Simulation summary

| compound | space group | system | method | remark | result |
|---|---|---|---|---|---|
| trigonal MgCd₂S₃ | P3̄m1 | - | DFT (r2SCAN) | without LO-TO splitting | maximum zone-center phonon frequency (no LO-TO splitting) 323 1/cm |
| orthorhombic TlCu₂Bi | Pmmn | - | WC | - | heat of formation 0.24 eV/atom |
| Be2GePbP4 | I-4 | - | DFT-PBEsol | without LO-TO splitting | maximum zone-center phonon frequency (no LO-TO splitting) 623 1/cm |
| Ti2SeS | Imma | on the lattice of Zr2SeS | hybrid DFT (HSE06) | doubtful | D(E) averaged from about 0.2 eV below to about 0.2 eV above EF 0.589 states/eV per atom |
| rhombohedral Lu₂In₂S | R3̄m | at the lattice parameters of Sc₂In₂S | vdW-DF2 | - | D(E) averaged from about 0.2 eV below to about 0.2 eV above EF 0.580 states/eV per atom |
| WAlB4 | P6/mmm | - | rev-vdW-DF2 | doubtful: it includes the strain energy of another functional's geometry | heat of formation -0.09 eV/atom |
| tetragonal IrPtAl₂ | P4/mmm | - | hybrid DFT (HSE06) | - | second-order elastic constant C13 162.6 GPa; second-order elastic constant C33 337.6 GPa; second-order elastic constant C44 106.2 GPa; Poisson's ratio (Voigt–Reuss–Hill average) 0.285; isotropic aggregate VP 5.399 km/s; aggregate shear-wave velocity VS 2.962 km/s |
| Ba2SH2 | P-3m1 | at 3 GPa | r2SCAN+D3(BJ) | without LO-TO splitting | maximum zone-center phonon frequency (no LO-TO splitting) 826 1/cm |
| tetragonal Y₂ZrInN | P4/mmm | - | DFT-PBEsol | - | ρ0λ within the basal plane 14.74 10⁻¹⁶ Ω m²; ρλ product along [001] 19.56 10⁻¹⁶ Ω m²; Poisson's ratio (Voigt–Reuss–Hill average) 0.233; isotropic aggregate VP 5.592 km/s; aggregate shear-wave velocity VS 3.301 km/s; elastic Debye temperature θD 399.7 K |
| monoclinic MgPb₂SnSe₄ | P2/m | - | DFT-PBEsol | - | heat of formation -0.66 eV/atom |
| Mg2ZnN2 | I4/mmm | - | PET-OMat-S (machine-learned potential) | - | lowest optical phonon frequency at Γ (imaginary shown as negative) 156.3 1/cm |
| hexagonal iron monoboride | P6̄m2 | (112̄0) in-plane biaxial strain of +1.5% | PBEsol+DMFT | - | largest local d moment surviving at long times in the paramagnet 0.189 Bohr magnetons; largest instantaneous d-shell moment m_inst 1.649 Bohr magnetons; quasiparticle mass enhancement 1/Z 1.409 |
| rhombohedral NbV₂C₂ | R3̄m | - | r2SCAN+rVV10+SOC | - | heat of formation -0.62 eV/atom |
| orthorhombic YSc₄InN₆ | Pmmm | - | DFT (LDA) | - | calculated band gap 0.31 eV |
| tetragonal Ti₃In₂Al | P4/mmm | at the lattice parameters of Sc₃In₂Al | DFT (r2SCAN) | - | room-temperature resistivity 50.0 μΩ cm |
| tetragonal Ta₃Nb₄ | I4/mmm | (001) in-plane biaxial strain of -2.4% | DFT-PBEsol | without LO-TO splitting | maximum zone-center phonon frequency (no LO-TO splitting) 212 1/cm |
| Ba3SrGe2S8 | Pm | - | hybrid DFT (HSE06) | - | calculated direct gap Eg,dir 3.626 eV |
| MoWTe4 | Pmm2 | - | RPA@r2SCAN | - | mixing energy relative to MoTe₂ and WTe₂ in the P6̄m2 structure -2.983 meV/atom |
| orthorhombic LaAuZn₂Ga | Imm2 | - | hybrid DFT (HSE06) | doubtful: it includes the strain energy of another functional's geometry | heat of formation -0.55 eV/atom |
| hexagonal Ti₆CuTe₂ | P6̄2m | - | DFT (r2SCAN) | doubtful: the average over energy may be far from the value at the Fermi level itself, and can even change the other way | D(E) averaged from about 0.2 eV below to about 0.2 eV above EF 0.586 states/eV per atom |
| trigonal ReMo₃S₄Se₂Te₂ | P3m1 | - | r2SCAN+D3(BJ) | - | second-order elastic constant C33 52.35 GPa; second-order elastic constant C44 16.92 GPa; Poisson's ratio (Voigt–Reuss–Hill average) 0.264 |
| tetragonal BaZn₃Al | I4mm | - | PET-OMat-S (machine-learned potential) | - | second-order elastic constant C44 18.56 GPa; Poisson's ratio (Voigt–Reuss–Hill average) 0.304; isotropic aggregate VP 3.576 km/s; aggregate shear-wave velocity VS 1.898 km/s; elastic Debye temperature θD 221.8 K |
| trigonal Cs₂PbMnBr₆ | P3̄m1 | - | DFT-PBEsol | - | magnetic moment 0.50 Bohr magnetons per atom |
| HfFeIrIn | F-43m | +2.4% biaxial strain in the (110) plane, other dimensions held | AM05 | - | D(E) averaged from about 0.2 eV below to about 0.2 eV above EF 0.331 states/eV per atom; mean Fermi velocity ⟨vF⟩ 2.259 10⁵ m/s |
| montroydite (mercuric oxide) | - | (001) in-plane biaxial strain of -2% | PBEsol+D3(BJ) | doubtful: it relaxed to a cell whose proportions differ from the given one's by over 8%; without LO-TO splitting | maximum zone-center phonon frequency (no LO-TO splitting) 430 1/cm |
| orthorhombic ordered Ta₀.₅Nb₀.₅W₂ | Cmm2 | - | DFT (r2SCAN) | - | volumetric mass density 16.91 g/cm³; average nearest-neighbor distance 2.742 Å; lattice parameter a 3.192 Å; unit-cell edge length b 4.546 Å; cell parameter along the c axis 13.66 Å; average Nb-site bond length (8 nearest neighbors) 2.817 Å |
| cubic MgY₃N | Pm3̄m | - | hybrid DFT (HSE06) | - | lowest optical phonon frequency at Γ (imaginary shown as negative) 115.0 1/cm |
| orthorhombic Sc₃SeS₂ | Immm | - | hybrid DFT (HSE06) | - | mean atomic volume 18.3 A^3/atom |
| cubic CaZn₂Sn | Fm3̄m | - | DFT (r2SCAN) | - | room-temperature resistivity 17.6 μΩ cm |
| orthorhombic Ti₃ZnAl₂ | Cmmm | - | DFT-PBEsol | - | room-temperature resistivity 24.9 μΩ cm |
| hexagonal TiZnGe | P6̄m2 | - | DFT (LDA) | - | lowest optical phonon frequency at Γ (imaginary shown as negative) 73.86 1/cm |
| hexagonal ScPtAl | P6̄2m | - | hybrid DFT (HSE06) | - | mean atomic volume 17.4 A^3/atom |